{"formula": "RbNaSr2Br6", "sg": "No. 146", "xc": "r2SCAN+rVV10", "Sr–Br nearest-neighbor distance [Å]": 2.99, "Na–Br nearest-neighbor distance [Å]": 3.01, "Rb–Br nearest-neighbor distance [Å]": 3.29}
{"formula": "Ba3CeU2O9", "sg": "No. 156", "xc": "r2SCAN+U", "U–O nearest-neighbor distance [Å]": 2.13, "Ce–O nearest-neighbor distance [Å]": 2.29, "Ba–O nearest-neighbor distance [Å]": 2.80}
{"formula": "RhPt6Au", "sg": "No. 123", "xc": "r²SCAN", "Pt–Pt nearest-neighbor distance [Å]": 2.75, "Rh–Pt nearest-neighbor distance [Å]": 2.75, "Pt–Au nearest-neighbor distance [Å]": 2.80}
{"formula": "Ba8BiSb3At4", "sg": "No. 166", "xc": "r2SCAN+rVV10", "Ba–Sb nearest-neighbor distance [Å]": 3.43, "Ba–Bi nearest-neighbor distance [Å]": 3.46, "Ba–At nearest-neighbor distance [Å]": 3.77}
{"formula": "Mg2HfAu3", "sg": "No. 123", "xc": "r²SCAN", "Mg–Au nearest-neighbor distance [Å]": 2.83, "Hf–Au nearest-neighbor distance [Å]": 2.92}
{"formula": "Y2PdGa", "sg": "No. 11", "xc": "r²SCAN", "Pd–Ga nearest-neighbor distance [Å]": 2.80, "Y–Pd nearest-neighbor distance [Å]": 2.89}
{"formula": "InPu2Br6", "sg": "No. 162", "xc": "r2SCAN+rVV10", "Pu–Br nearest-neighbor distance [Å]": 2.94, "In–Br nearest-neighbor distance [Å]": 3.25}
{"formula": "Mg13Ir", "sg": "C2/m", "xc": "r²SCAN", "Mg–Ir nearest-neighbor distance [Å]": 2.82, "Mg–Mg nearest-neighbor distance [Å]": 2.92}
{"formula": "SbI5F6", "sg": "No. 2", "xc": "r2SCAN+rVV10", "Sb–F nearest-neighbor distance [Å]": 1.88, "I–I nearest-neighbor distance [Å]": 2.68}
{"formula": "Cs2TlAg3Cl6", "sg": "No. 123", "xc": "r2SCAN+rVV10", "Ag–Cl nearest-neighbor distance [Å]": 2.31, "Tl–Cl nearest-neighbor distance [Å]": 3.22, "Cs–Cl nearest-neighbor distance [Å]": 3.44}
{"formula": "Co2CrIn Heusler alloy", "xc": "r²SCAN", "Co–Cr nearest-neighbor distance [Å]": 2.61, "Co–In nearest-neighbor distance [Å]": 2.61}
{"formula": "Pb2Cu7(AsO4)6", "sg": "P-1", "xc": "r2SCAN+U", "As–O nearest-neighbor distance [Å]": 1.67, "Cu–O nearest-neighbor distance [Å]": 1.92, "Pb–O nearest-neighbor distance [Å]": 2.48}
{"formula": "Sr2MgNi3Ge4", "sg": "No. 115", "xc": "r²SCAN", "Ni–Ge nearest-neighbor distance [Å]": 2.42, "Mg–Ge nearest-neighbor distance [Å]": 2.60, "Sr–Ge nearest-neighbor distance [Å]": 3.21}
{"formula": "B8O", "sg": "No. 12", "xc": "r²SCAN", "B–O nearest-neighbor distance [Å]": 1.47, "B–B nearest-neighbor distance [Å]": 1.69}
{"formula": "YMn2Pd8", "sg": "No. 12", "xc": "r²SCAN", "Mn–Pd nearest-neighbor distance [Å]": 2.67, "Pd–Pd nearest-neighbor distance [Å]": 2.72, "Y–Pd nearest-neighbor distance [Å]": 2.80}
{"formula": "CdNp4O12", "sg": "No. 2", "xc": "r²SCAN", "Np–O nearest-neighbor distance [Å]": 1.89, "Cd–O nearest-neighbor distance [Å]": 2.23}
{"formula": "Na2HfGeSe4", "sg": "No. 10", "xc": "r²SCAN", "Hf–Se nearest-neighbor distance [Å]": 2.66, "Ge–Se nearest-neighbor distance [Å]": 2.78, "Na–Se nearest-neighbor distance [Å]": 2.94}
{"formula": "K3MnO3", "sg": "No. 14", "xc": "r2SCAN+U", "Mn–O nearest-neighbor distance [Å]": 1.85, "K–O nearest-neighbor distance [Å]": 2.59}
{"formula": "AgAl2O(BO3)2", "sg": "No. 5", "xc": "r²SCAN", "B–O nearest-neighbor distance [Å]": 1.35, "Al–O nearest-neighbor distance [Å]": 1.68, "Ag–O nearest-neighbor distance [Å]": 2.18}
{"formula": "Ag5BiS5", "sg": "C2/m", "xc": "r²SCAN", "Ag–S nearest-neighbor distance [Å]": 2.46, "Bi–S nearest-neighbor distance [Å]": 2.65}
{"formula": "C13H14N2O", "sg": "No. 2", "xc": "r2SCAN+rVV10", "C–H nearest-neighbor distance [Å]": 1.08, "C–O nearest-neighbor distance [Å]": 1.22, "C–N nearest-neighbor distance [Å]": 1.31, "C–C nearest-neighbor distance [Å]": 1.36}
{"formula": "SrRhGa", "sg": "Pnma", "xc": "r²SCAN", "Rh–Ga nearest-neighbor distance [Å]": 2.56, "Sr–Rh nearest-neighbor distance [Å]": 3.05}
{"formula": "Cu8Fe2O5(PO4)4", "sg": "No. 12", "xc": "r2SCAN+U", "P–O nearest-neighbor distance [Å]": 1.52, "Cu–O nearest-neighbor distance [Å]": 1.90, "Fe–O nearest-neighbor distance [Å]": 1.98}
{"formula": "V5FeSi2", "sg": "No. 115", "xc": "r²SCAN", "V–V nearest-neighbor distance [Å]": 2.30, "V–Fe nearest-neighbor distance [Å]": 2.32, "V–Si nearest-neighbor distance [Å]": 2.57}